First-principles data

- RbLaS2(10-14) contacted by TiSb2(101): r²SCAN+rVV10 with HSE06 band edges (remark: this method failed a lab check: a barrier's change between two metals on one substrate) electron injection barrier 0.779 eV, hole injection barrier 2.65 eV
- Nb(110)/1L-SnSe2 junction: r²SCAN+rVV10 with HSE06 band edges (remark: the sheet didn't stay whole; this method failed a lab check: a barrier's change between two contacts, against spectra) electron injection barrier 0.634 eV, hole injection barrier 0.801 eV
- Fm-3m ZrC(100) on Fm-3m Li2O(111): r²SCAN+rVV10 with HSE06 band edges (remark: this method failed a lab check: a barrier's change between two metals on one substrate) electron injection barrier 4.18 eV, hole injection barrier 2.49 eV
- BaI2(100) contacted by TiAlN2(001) [rock salt (100)]: r²SCAN+rVV10 with HSE06 band edges (remark: this method failed a lab check: a barrier's change between two metals on one substrate) electron injection barrier 0.211 eV, hole injection barrier 3.69 eV
- Fm-3m Au(111) on P-3m1 SrZn2As2(0001), fit 2: r²SCAN+rVV10 with HSE06 band edges (remark: this method failed a lab check: a barrier's change between two metals on one substrate) electron injection barrier 0.835 eV, hole injection barrier 0.253 eV
- La2Hf2O7(110) contacted by Cs(110): r²SCAN+rVV10 with HSE06 band edges (remark: this method failed a lab check: a barrier's change between two metals on one substrate) electron injection barrier 0.982 eV, hole injection barrier 4.92 eV
- Au(111) in contact with ZnTiO3(10−14) (ilmenite structure): r²SCAN+rVV10 with HSE06 band edges electron injection barrier 1.73 eV
- DyNiSb(110) contacted by Pt2Ge3(100): r²SCAN+rVV10 with HSE06 band edges (remark: this method failed a lab check: a barrier's change between two metals on one substrate; 4f levels left out) electron injection barrier 0.247 eV, hole injection barrier 0.185 eV